{"formula": "inverse spinel magnesium gallate", "sg": "Imma", "case": "[010] axis strained uniaxially by -0.8%", "xc": "r²SCAN", "remark": "doubtful", "direction-averaged hole mass m_h (harmonic mean) [m0]": 0.964}
{"formula": "SiGe", "sg": "Pmma", "case": "biaxially strained by -1% in the (100) plane", "xc": "rSCAN", "total energy per atom referenced to zero strain [meV atom⁻¹]": 2.747, "avg. in-plane stress (+ = tension) [GPa]": -2.053}
{"formula": "Na2SiO3 (sodium metasilicate)", "sg": "Cmc21", "xc": "HSE03", "theoretical min. direct gap [eV]": 5.540}
{"formula": "WMo3O12", "sg": "Pm", "case": "[100] axis strained uniaxially by +2.4%", "xc": "PBEsol", "theoretical E_gap [eV]": 1.70}
{"formula": "ZrTaNb2N4", "sg": "R-3m", "case": "P = 12 GPa", "xc": "PBE+rVV10L", "electronic DOS in a window of about ±0.2 eV centered on the Fermi energy [states/eV per atom]": 0.375}
{"formula": "BaAl4", "sg": "I4/mmm", "xc": "r2SCAN+D4", "theoretical E_gap [eV]": 0.00}
{"formula": "Ag8Sb3As", "sg": "P4mm", "xc": "SevenNet-l3i5 (machine-learned potential)", "ΔH_f [eV atom⁻¹]": 0.06}
{"formula": "NaPO3", "sg": "R3m", "case": "on the lattice of AgPO3", "xc": "LDA", "electron effective mass m* [m0]": 0.57}